Computed values

PrFeSi [No. 129] / DFT-PBEsol / heat of formation: -0.65 eV per atom
SrPdP [No. 109] / DFT-r2SCAN / heat of formation: -1.11 eV per atom
LaAg2SnGe [No. 107] / MS-B86bl (remark: doubtful: it includes the strain energy of another functional's geometry) / heat of formation: -0.53 eV per atom
TiNbAl6 [No. 12] / WC (remark: doubtful: it includes the strain energy of another functional's geometry) / heat of formation: -0.42 eV per atom
NbMo2S5Se [No. 8] / PET-OMAD-S (machine-learned potential) (remark: doubtful: it includes the strain energy of another functional's geometry) / heat of formation: -1.00 eV per atom
BaZnTiSe4 [No. 125] / PET-OMat-S (machine-learned potential) / heat of formation: -1.26 eV per atom
InTaO4 [No. 65] / r2SCAN+D3(BJ)-ATM / heat of formation: -2.60 eV per atom
GaSb [No. 119] / r2SCAN+rVV10 (remark: doubtful: it includes the strain energy of another functional's geometry) / heat of formation: 0.06 eV per atom; vs observed: GaSb (F-43m): formation enthalpy = -41.8 kJ/mol (298 K)
Ni7In3 [No. 12] / PET-OMat-S (machine-learned potential) / heat of formation: -0.05 eV per atom
MgZn2O3 [No. 9] / DFT-HSE06 / heat of formation: -1.92 eV per atom
TaW3Mo4 [No. 10] / DFT-r2SCAN / heat of formation: -0.05 eV per atom
KSmPdO3 [No. 12] / MACE-MPA-0+D3(BJ) (machine-learned potential) / heat of formation: -2.15 eV per atom